## aqueous cleavage of the Si-O bond of Si(OH)2F-OH by HF2⁻ with NH4⁺, 3 further explicit waters, etchant at 1 mol/L, its parts already together, associative path
ωB97M-V/C-PCM//B3LYP-D4 results
remark: this method missed its lab check
Δ‡G at 25 °C (greatest increase from the reactants or any preceding local minimum): 30.2 kJ mol⁻¹
lg(k/s⁻¹) per bond from Eyring theory at 25 °C and c(preassociated etchant) = 1 mol/L: 7.5

## a-InGaZnO (In:Ga:Zn = 1:3:6), O atom (bonded to 2 Ga and 2 Zn; to 1 Ga and 2 Zn without the defect; 3.59 Å from the defect) at an O vacancy holding one H (charge -1; as H on metal; the missing O was bonded to 4 Zn; nearest metals Zn at 1.6 Å, Zn at 1.8 Å, Zn at 1.8 Å, Zn at 2.3 Å and Zn at 3.1 Å)
r2SCAN results
remark: not checked against measurements; a learned potential made the glass; metals trap two of the electrons, and in HSE06 such forms are almost never as stable as charge +1; without the cell's charged background, about 0.2 eV higher per unit of positive charge; with the core hole its sign may differ
O 1s binding energy shift in the initial-state approximation, relative to the O mean in the pristine film: 0.21 eV
initial-state chemical shift of the O 1s XPS binding energy from the same atom's defect-free value: 0.15 eV

## substitutional C on the Si site with added F near the SiO2/4H-SiC{0001} interface, 0.8 Å into the 4H-SiC from interface 1, the Si face, (0001), of 4H-SiC against SiO2
HISS results
remark: one site in one model; shallow levels aren't counted
equilibrium charge state for EF = E_VBM of 4H-SiC: 1 e
q(EF = EC), 4H-SiC: 0.00 e

## monoclinic zirconium oxide, complex formed by a Si-for-Zr substitution and a N-for-O substitution, in its lowest form at each charge
r2SCAN results
remark: not checked against measurements
Ω_rel for q = +3 with EF at the valence-band maximum: -3.6 Å3
V_rel (q = +3, EF = CBM): -3.3 Å3
dΔE_f/dε for (001) in-plane biaxial strain (positive in tension), q = +3, εF = 0 at the VBM: -16 meV/%
rate of change of formation energy with axial tensile strain, stress applied along [100] only, charge +3, electron chemical potential at the valence band maximum: 10 meV/%

## InAlP2 (P-4m2), Si on P's site
HSE06 results
remark: not checked against measurements
300 K emission peak width (FWHM) for capture of a CBM electron by the 0 charge state: 0.31 eV

## β-Si3N4(0001) with 6.0 NH2 and 6.0 NH per nm², reaction N-InMe2* + N2H4 → N-InMe(NHNH2)* + CH4 (co-reactant's ligand exchange; following N-H* + InMe3 → N-InMe2* + CH4; the grafted In is bonded to one N and two NH2 of the surface), 1.50 nm² cell
HSE06-D3(BJ)//r²SCAN+rVV10 with a ωB97M-V cluster correction results
remark: not checked against measurements; includes a rearrangement of the surface; other bonds change too
E(pre-reaction complex) − E(surface) − E(gas-phase reactant): -0.66 eV

## germanium-doped InSb (F-43m) with a dopant concentration of 4.5×10²⁰ atoms/cm³ (3.12% of the indium replaced), periodic array of neutral dopants, at the undoped r2SCAN+rVV10 lattice, no spin-orbit coupling
TASK on r²SCAN geometries results
remark: not checked against measurements
Fermi level relative to the conduction band minimum in the rigid-band model of the undoped host with the same number of electrons: 0.994 eV
DOS(EF) of the pristine host under equivalent rigid-band electron doping: 2.8e+21 per eV per cm³

## amorphous In-Zn mixed oxide with a molar In-to-Zn ratio of 1:2, O atom (bonded to 2 In and 2 Zn; to 2 In and 3 Zn without the defect; 1.97 Å from the defect) at interstitial H (charge +1; as a hydroxyl; nearest metals Zn at 2.5 Å, Zn at 2.5 Å, Zn at 2.7 Å, Zn at 2.7 Å and In at 2.8 Å)
r2SCAN results
remark: such values missed their lab check; a learned potential made the glass
¹⁷O NMR quadrupolar coupling parameter C_Q: -2.12 MHz
EFG asymmetry parameter η: 0.79

## hydroxylated (-111) face of monoclinic-phase HfO2 bearing 2.3 terminal and 2.3 bridging OH groups per square nanometer, surface Hf atom (bonded to 6 O, and to O of the adsorbate; 1.6 Å below the adsorbate-free surface's top heavy atom) beside the adsorbed product of the step O-GaEt2* + H2O → O-GaEt(OH)* + C2H6 (earlier: GaEt3 binds at O-H and loses Et as C2H6), coverage 0.76 per nm²
r²SCAN on r²SCAN+rVV10 geometries results
remark: the product may have lower forms
ground-state q_Bader(Hf): 2.68 e
final-state Bader charge of Hf, including the core-hole charge: 2.82 e

## amorphous Ga-Zn mixed oxide with a molar Ga-to-Zn ratio of 2:1, O atom (bonded to 3 Ga; 3.93 Å from the defect) at an O vacancy (charge 0; the missing O was bonded to 2 Ga and 1 Zn; nearest metals Ga at 1.4 Å, Ga at 1.7 Å, Zn at 2.1 Å, Ga at 3.5 Å and Ga at 3.8 Å)
LAK on r²SCAN geometries results
remark: such values missed their lab check; a learned potential made the glass
¹⁷O NMR quadrupolar coupling parameter C_Q: 5.12 MHz

## vanadium aluminium carbide (V2AlC) (P63/mmc), V_Al–O complex, O next to 2 Al and 2 V, including the vacancy's formation, O taken from O2 gas, removed Al referred to the pure element
r2SCAN results
remark: not checked against measurements
solution energy without ZPE correction: -0.70 eV
solution energy E_sol including zero-point energy: -0.67 eV

## hydroxylated hexagonal La2O3(0001), with 10.0 OH per nm², Zr atom (in C4H12N2Zr; bonded to 2 N, and to 3 O of the surface) of the adsorbed product of the step O-H* + O-Zr(NMe2)3* → (O)2Zr(NMe2)2* + HNMe2 (earlier: Zr(NMe2)4 binds at O-H and loses NMe2 as HNMe2), coverage 0.83 per nm²
r²SCAN ΔSCF on r²SCAN+rVV10 geometries results
remark: its lab check passed, but had no case like this; one of several forms of this termination; the surface is metastable, as it has a lower form; its calibration, in a metal, may not carry over; the product may have lower forms; a little less sure, as it converged slowly; less sure for a transition metal in a compound
Zr 3d5/2 binding energy (referenced to the vacuum level of the adsorbate-free surface, calibrated to one measured line): 183.72 eV

## α-Ga2O3 (R-3c) with Al on 3.12% of the Ga sites (1.3×10²¹ cm⁻³), periodic array of neutral dopants, at the undoped r2SCAN lattice
r2SCAN results
remark: not checked against measurements
average linear lattice expansion if the cell were free to relax: -0.132 %
relative change in lattice parameter c on relaxing the cell: -0.104 %
basal-plane strain upon cell relaxation: -0.147 %
dopant lattice expansion coefficient β = (Δa/a)/N: -1.02 Å3
calculated Eg(strained) − Eg(unstrained) for the dopant-induced lattice strain alone: 0.045 eV

## cubic rocksalt (B1) GaN with beryllium and hafnium substituting 16.7% and 16.7% of the cations, respectively, stress-free, one quasi-random Ga32Be8Hf8N48 cell
r²SCAN+rVV10 results
average Bader charge per Ga atom: 1.72 e
average Bader charge per Hf atom: 2.44 e
average Bader charge per Be atom: 1.73 e
average Bader charge per N atom: -1.84 e

## gallium(III) phosphide (GaP), Tc-for-Ga substitution, charge -1, spin 1/2, about C3v symmetry, nucleus: P with 1 Tc at 2.33 Å and 3 Ga at 2.34 Å, 2.33 Å from the atom with the most spin
HSE06 results
remark: the isotropic part lacks core polarization
³¹P HFC Axx (principal value of smallest magnitude): 27.4 MHz
median-magnitude eigenvalue of A(³¹P): 27.4 MHz
largest-magnitude eigenvalue of A(³¹P): 66.2 MHz

## pristine Ir(111), ordered monolayer of the sulfonic acid C6H6O3S (R-SO3H → RSO3* + ½ H2, R = phenyl), 5.24 molecules per nm², 2 per cell
rev-vdW-DF2 results
remark: this kind of calculation missed its lab check; such tilts were far too large
mean tilt angle θ of the tails relative to the surface normal: 0.5 deg